formula  symmetry  case  functional  spin density integrated over the atom's Voronoi cell [electrons]
diamond cubic Si  Fd-3m  C on Si's site next to interstitial Co, charge 0, spin 1/2, about C2v symmetry, nucleus: Si with 4 Si at 2.35 to 2.40 Å and 1 Co at 2.50 Å, 2.5 Å from the atom with the most spin  r2SCAN on HSE06 geometries  -0.023